Calculated properties

Crystal; Space group; System; Method; Remark; Result
CuO6Y3; P-1; -; N12; doubtful; harmonic average of the effective mass of holes over crystal directions 1.432 mₑ
AgBaNaSe2; Cmme; at the lattice parameters of BaAgCuSe2; GGA-PBEsol; -; "harmonic average of the effective mass of holes over crystal directions 0.479 mₑ; shear modulus (VRH average) 24.23 GPa; Young's modulus (Voigt–Reuss–Hill average) 64.57 GPa; isotropic Poisson ratio (VRH) 0.332; longitudinal wave velocity of the polycrystalline aggregate 3.978 km s⁻¹"
Ag3AsSe3; R3c; (0001) biaxial strain, ε = -0.75%; r²SCAN; -; harmonic average of the effective mass of holes over crystal directions 0.460 mₑ
CLu2N2O2; P-3m1; -; r²SCAN; -; "harmonic average of the effective mass of holes over crystal directions 2.129 mₑ; shear modulus (VRH average) 30.09 GPa; Young's modulus (Voigt–Reuss–Hill average) 84.28 GPa; elastic constant C11 203.1 GPa; elastic constant C12 103.5 GPa"
MgS3Te2Zn4; R3m; -; GGA-PBEsol; doubtful: the gap is so narrow that the bands may be inverted; harmonic average of the effective mass of holes over crystal directions 0.326 mₑ
In3La3S4Se2; P1; -; GGA-PBEsol; -; "harmonic average of the effective mass of holes over crystal directions 0.363 mₑ; shear modulus (VRH average) 12.89 GPa; Young's modulus (Voigt–Reuss–Hill average) 32.70 GPa; isotropic Poisson ratio (VRH) 0.269; longitudinal wave velocity of the polycrystalline aggregate 2.825 km s⁻¹"
Cd6S5Te; R3; -; GLLB-SC; -; harmonic average of the effective mass of holes over crystal directions 0.399 mₑ
C6H11NSe5; P1; at a pressure of 6 GPa; r²SCAN+D3(BJ)-ATM; -; harmonic average of the effective mass of holes over crystal directions 1.674 mₑ